r²SCAN molecular dynamics gives a primary C recoil in silicon carbide in P6₃mc (4H structure, 0 K, supercell of 192 atoms, struck atom 4-fold coordinated by Si on one of the symmetry-distinct sites, initial kinetic energy 97.2 eV, directed ≈3° from [0001̄] and 3° from the line to a bonded atom, aimed 0.1 Å wide of the Si atom 1.9 Å down the path, one simulation) an excess potential energy over the defect-free crystal at t = 2.29 fs of 31.08 eV, an excess potential energy over the defect-free crystal at t = 3.22 fs of 64.93 eV, an excess potential energy over the defect-free crystal at t = 4.92 fs of 38.69 eV, an excess potential energy over the defect-free crystal at t = 7.53 fs of 8.49 eV, an excess potential energy over the defect-free crystal at t = 10.69 fs of 14.10 eV and an excess potential energy over the defect-free crystal at t = 15.9 fs of 37.55 eV. HSE06 on r²SCAN geometries predicts that a primary Se recoil in tungsten diselenide (2H, PKA with 3 W neighbours, 150 atoms, T = 0 K, r2SCAN+rVV10 lattice, ≈3° from one bond vector, heading into that neighbour, 3° from the closest bond vector, θc = 46°, passing 0.1 Å from the W atom 2.5 Å ahead, one run with E_PKA = 35.7 eV) (remark: not checked against measurements) has a max. PE over trajectory frames (perfect lattice taken as zero) of 28.43 eV. r²SCAN molecular dynamics predicts that a primary Te recoil in antimony telluride (tetradymite structure, 3-fold coordinated by Sb, 140-atom supercell at 0 K, r2SCAN+rVV10 lattice constants, recoil ~3° from [101̄0] and 64° from a bond direction, impact parameter 1.8 Å with the Sb atom 4.9 Å ahead, single trajectory at 8.29 eV recoil energy) has an excess potential energy over the defect-free crystal at t = 79.27 fs of 4.78 eV, an excess potential energy over the defect-free crystal at t = 120.41 fs of 5.02 eV, an excess potential energy over the defect-free crystal at t = 180.41 fs of 5.73 eV, an excess potential energy over the defect-free crystal at t = 262.91 fs of 5.75 eV, an excess potential energy over the defect-free crystal at t = 397.91 fs of 5.42 eV and an excess potential energy over the defect-free crystal at t = 592.91 fs of 5.24 eV. r²SCAN molecular dynamics predicts that a primary O recoil in IGZO (Ga/Zn-ordered layered cell with b shortest and c longest, coordinated by 1 Ga and 3 In, 182-atom cell, 0 K, kick direction [-0.05 1 0.05], 39° off the closest bond direction, missing the O atom 3.3 Å downrange by 0.5 Å, one MD trajectory at 15.7 eV recoil energy) (remark: may be off, as a trajectory didn't conserve energy well; may depend on the k-points and the cell's size) has an excess potential energy over the defect-free crystal at t = 27.9 fs of 9.45 eV, an excess potential energy over the defect-free crystal at t = 41.22 fs of 11.22 eV, an excess potential energy over the defect-free crystal at t = 64.1 fs of 9.47 eV, an excess potential energy over the defect-free crystal at t = 94.28 fs of 11.50 eV, an excess potential energy over the defect-free crystal at t = 139.28 fs of 10.57 eV and an excess potential energy over the defect-free crystal at t = 209.83 fs of 9.99 eV. r²SCAN molecular dynamics gives a recoiling As atom in AlAs in F-43m (bonded to 4 Al, 144-atom cell at 0 K, kicked along [-0.08 -1 -0.75], 33° from pointing at a bonded neighbour, on a line that passes 0.6 Å from the As atom 4.0 Å ahead, one trajectory after a recoil of 46.9 eV) an excess potential energy over the defect-free crystal at t = 675.47 fs of 24.54 eV, an excess potential energy over the defect-free crystal at t = 1011.42 fs of 19.89 eV and an excess potential energy over the defect-free crystal at t = 1517.87 fs of 16.62 eV. r²SCAN molecular dynamics predicts that a recoiling Al atom in AlSb in F-43m (bonded to 4 Sb, 144-atom cell at 0 K, kicked along [1 1 0.17], 28° from pointing at a bonded neighbour, on a line that passes 0.5 Å from the Al atom 4.3 Å ahead, one trajectory after a recoil of 15.7 eV) has an excess potential energy over the defect-free crystal at t = 36 fs of 4.23 eV, an excess potential energy over the defect-free crystal at t = 53.74 fs of 9.04 eV, an excess potential energy over the defect-free crystal at t = 81.68 fs of 7.98 eV, an excess potential energy over the defect-free crystal at t = 122.09 fs of 10.54 eV, an excess potential energy over the defect-free crystal at t = 182.39 fs of 13.07 eV and an excess potential energy over the defect-free crystal at t = 273.4 fs of 10.55 eV. RPBE on r²SCAN geometries gives a recoiling N atom in BN (hexagonal BN structure, bonded to 3 B, 192-atom cell at 0 K, at r2SCAN+rVV10's lattice, kicked along [-0.1 -0.52 0.62 1], 77° from pointing at a bonded neighbour, on a line that passes 1.2 Å from the B atom 3.0 Å ahead, one trajectory after a recoil of 24.8 eV) (remark: not checked against measurements) a max. PE over trajectory frames (perfect lattice taken as zero) of 18.71 eV. r²SCAN molecular dynamics gives a primary Ga recoil in gallium antimonide in F4̄3m (PKA coordinated by 4 Sb, 144-atom supercell, 0 K, recoil direction [-1 0.15 0.55], 46° from the direction to a bonded neighbor, impact parameter 1.2 Å with the Sb atom 4.9 Å ahead, single trajectory, PKA energy 24.8 eV) an excess potential energy over the defect-free crystal at t = 5.39 fs of 0.70 eV, an excess potential energy over the defect-free crystal at t = 8.16 fs of 1.51 eV, an excess potential energy over the defect-free crystal at t = 12.41 fs of 3.02 eV, an excess potential energy over the defect-free crystal at t = 18.32 fs of 4.48 eV, an excess potential energy over the defect-free crystal at t = 25.96 fs of 4.33 eV and an excess potential energy over the defect-free crystal at t = 38.46 fs of 6.50 eV. DFT (r2SCAN) gives a primary S recoil in tungsten disulfide (2H stacking, PKA with 3 bonded W, 150-atom cell, 0 K, lattice from r2SCAN+rVV10, launched along [-0.11 -0.89 1 -0.55] (104° from a bonded neighbour), path 1.1 Å from the S atom 4.7 Å in front, one trajectory with 15.7 eV recoil energy) (remark: not checked against measurements) a max. PE over trajectory frames (perfect lattice taken as zero) of 12.46 eV.